DFT results

Within r2SCAN+U shifted to the HSE06 gap, KPb2UCl8 (P2/m) is found to have a n(0) of 1.84, an ε_∞ of 3.38, a refractive index n (λ = 589 nm) of 1.92, an optical anisotropy Δn in the long-wavelength limit of 0.053, an optical anisotropy Δn (589 nm) of 0.064 and a direct optical absorption onset E_onset at 1 μm⁻¹ of 2.53 eV.